Simulation summary

CoGaSn (I4/mmm)
functional: DFT (r2SCAN)
DOS(E_F): 0.34 per eV per atom

TaFe (R-3m)
functional: DFT (r2SCAN)
DOS(E_F): 0.77 per eV per atom

K3Na2AgF9 (C2/m)
functional: DFT (r2SCAN)
DOS(E_F): 0.49 per eV per atom

La4NSeS2 (P2/m)
functional: DFT (r2SCAN)
DOS(E_F): 0.45 per eV per atom

Sc3Co2 (C2/m)
functional: DFT (r2SCAN)
DOS(E_F): 0.56 per eV per atom

ZrTi2NiIr2Al3 (Amm2)
functional: DFT (r2SCAN)
DOS(E_F): 0.18 per eV per atom

Pt9Zn2Sn (P4/mmm)
functional: DFT (r2SCAN)
DOS(E_F): 0.73 per eV per atom

Y3Cu2Ga (P-3m1)
functional: DFT (r2SCAN)
DOS(E_F): 0.54 per eV per atom

PdAs3 (Im-3)
functional: DFT (r2SCAN)
DOS(E_F): 0.55 per eV per atom

Hf3Ti4Sn2 (C2/m)
functional: DFT (r2SCAN)
DOS(E_F): 0.59 per eV per atom

Nb2MnSi3 (P6_3/mmc)
functional: DFT (r2SCAN)
DOS(E_F): 0.34 per eV per atom

Ca2ScPd2 (P4/mbm)
functional: DFT (r2SCAN)
DOS(E_F): 0.64 per eV per atom

Ca3LaPt8 (R3m)
functional: DFT (r2SCAN)
DOS(E_F): 0.83 per eV per atom

La3Rh4Sb4 (Immm)
functional: DFT (r2SCAN)
DOS(E_F): 0.45 per eV per atom

Y3Mg3CuAuGa (P-6)
functional: DFT (r2SCAN)
DOS(E_F): 0.61 per eV per atom

Mn3Rh4Cu (Pmmm)
functional: DFT (r2SCAN)
DOS(E_F): 1.02 per eV per atom

IrTe2S6 (C2/m)
functional: r2SCAN+rVV10
DOS(E_F): 0.20 per eV per atom

Sc6MgZn5 (Immm)
functional: DFT (r2SCAN)
DOS(E_F): 0.77 per eV per atom

SrYAu (P4/nmm)
functional: DFT (r2SCAN)
DOS(E_F): 1.27 per eV per atom

TiSi (Cmcm)
functional: DFT (r2SCAN)
DOS(E_F): 0.31 per eV per atom

Ba2LaPd4Sn3 (P-4m2)
functional: DFT (r2SCAN)
DOS(E_F): 0.54 per eV per atom

HfZr2Co (Pnma)
functional: DFT (r2SCAN)
DOS(E_F): 1.20 per eV per atom

Ta3Al2Si4 (C2)
functional: DFT (r2SCAN)
DOS(E_F): 0.16 per eV per atom

Ca3Ag4Si4 (Immm)
functional: DFT (r2SCAN)
DOS(E_F): 0.42 per eV per atom

NbPS (Immm)
functional: DFT (r2SCAN)
DOS(E_F): 0.46 per eV per atom

YMgRh2 (P4/mmm)
functional: DFT (r2SCAN)
DOS(E_F): 0.35 per eV per atom

Ni2MnGe (P4/mmm)
functional: DFT (r2SCAN)
DOS(E_F): 0.44 per eV per atom

Mn2AlC (P63/mmc)
functional: DFT (r2SCAN)
DOS(E_F): 0.33 per eV per atom

ZrNi5Sb (P4/mmm)
functional: DFT (r2SCAN)
DOS(E_F): 0.48 per eV per atom

Fe6RhIr3 (P2_1/m)
functional: DFT (r2SCAN)
DOS(E_F): 0.44 per eV per atom

TbIr3B2 (P6/mmm)
functional: DFT (r2SCAN)
DOS(E_F): 0.28 per eV per atom

ZrAl5 (Cmmm)
functional: DFT (r2SCAN)
DOS(E_F): 0.55 per eV per atom